Calculated properties

- Bi2CuNi (10-13) surface [P-3m1], no spin: r2SCAN workfunction 4.0 eV
- YPdZn [Pnma], (101) surface: r²SCAN+rVV10 workfunction 3.5 eV
- Cr3SiTi2 (21-30) surface [P63/mmc], no spin: r2SCAN workfunction 3.9 eV
- Rh3W (20-21) surface [P63/mmc]: r2SCAN workfunction 4.9 eV
- Zr2C [P-3m1], (0001) surface: r2SCAN workfunction 3.7 eV
- PdSb2 [Pa-3], (210) surface: r2SCAN workfunction 4.7 eV
- Si3Ta2V3 (321) surface [Ibam]: r2SCAN workfunction 4.3 eV
- Al2NTa3 (520) surface [P4132]: r2SCAN workfunction 4.0 eV
- trinickel boride (301) surface [Pnma], no spin: PBEsol workfunction 5.1 eV
- Ce3Rh4 [R-3], (21-31) surface: r2SCAN workfunction 2.6 eV
- Hg8In3K3 (012) surface [Immm]: r²SCAN+rVV10 workfunction 3.4 eV
- ErSi [Pnma], (210) surface: r2SCAN workfunction 3.8 eV
- Au2BaBi4 (110) surface [P42/mnm]: r²SCAN+rVV10 workfunction 4.2 eV
- YZr4Ru5 [R-3m], (10-14) surface: r2SCAN workfunction 3.6 eV
- LiPd2Sn (331) surface [Fm-3m]: r2SCAN workfunction 4.0 eV
- Al2CeGe2 (20-21) surface [P-3m1]: r²SCAN+rVV10 workfunction 4.1 eV
- AlAu2Pd8 (100) surface [C2/m]: r2SCAN workfunction 5.0 eV
- Cu2LaNi3 (30-31) surface [P6/mmm], no spin: r2SCAN workfunction 3.8 eV
- L10 CoPd (101) surface: r2SCAN workfunction 4.8 eV
- Co5Sc4Ti (105) surface [P4/mmm]: r²SCAN+rVV10 workfunction 4.2 eV
- Sc3Si5 [P-62m], (20-21) surface: r2SCAN workfunction 4.0 eV
- AuHf2 (001) surface [I4/mmm]: r2SCAN workfunction 4.5 eV
- CaCuPd2 (101) surface [I4/mmm]: r2SCAN workfunction 3.1 eV
- RuSbZr (110) surface [F-43m]: r2SCAN workfunction 3.9 eV
- MoTiV2 (012) surface [Immm]: r²SCAN+rVV10 workfunction 3.8 eV
- Rh3Ti4 (110) surface [I4/mmm]: r2SCAN workfunction 4.2 eV
- Cu4Er3Ge4 (114) surface [Immm]: r2SCAN workfunction 4.0 eV
- CoNi (011) surface [Pmma]: r2SCAN workfunction 4.8 eV
- IrS2 [P-3m1], (0001) surface: r2SCAN workfunction 5.8 eV
- CrB-type NbB [Cmcm], (111) surface: r2SCAN workfunction 4.2 eV; vs expt.: NbB (Cmcm): work function = 3.58 eV (extrapolated to 0 K from linear high-temperature dependence)
- Au2Lu (112) surface [I4/mmm]: r2SCAN workfunction 3.4 eV
- Al2La5 (110) surface [C2/c]: r2SCAN workfunction 2.9 eV